compound, case, theory, remark, result
clean AlAs(001)-c(4×4)β, "reaction Si2H6(g) → SiH3* + SiH3* (dissociative adsorption) at the two atoms of one dimer (bare As and bare As), the dimer is the middle one of its block, 1.28 nm² cell", HSE06-D3(BJ)//r2SCAN+rVV10, "its k-points omit Γ, so the gap may be too wide; other bonds change too", calculated thin-slab band gap including surface states with the products adsorbed 1.17 eV
H-covered AlN(0001)-2×2 with N adatoms, "neutral As atom on N's site, 1.00 nm² cell", r2SCAN+rVV10, "includes a rearrangement of the surface; its k-points omit Γ, so the gap may be too wide", "calculated gap of the thin slab with its surface states (with As in the fourth atomic layer) 3.44 eV; calculated Eg,slab (with surface states) for As in the sixth layer 3.73 eV"